{"formula": "monoclinic HfO2(001) between TaC(001) electrodes", "case": "O vacancy (2.1 Å into the monoclinic HfO2(001) from the electrode's outer plane; nearest its centre are Hf at 1.8 Å, Ta at 2.2 Å and Hf at 2.2 Å) in a stack", "xc": "PBEsol on r2SCAN geometries", "remark": "atoms' shifts narrowly missed their lab check; one small model of the interface; the stack has a lower, rebuilt form; atoms move off their sites", "initial-state Ta 4f binding-energy shift caused by the defect (one atom 3.5 Å from the defect's centre) [eV]": 0.02, "initial-state Hf 4f binding-energy shift caused by the defect (one atom 3.6 Å from the defect's centre) [eV]": -0.12, "initial-state O 1s binding-energy shift caused by the defect (one atom 3.6 Å from the defect's centre) [eV]": 0.11, "initial-state Ta 4f binding-energy shift caused by the defect (one atom 3.8 Å from the defect's centre) [eV]": 0.01, "initial-state O 1s binding-energy shift caused by the defect (one atom 3.8 Å from the defect's centre) [eV]": 0.67}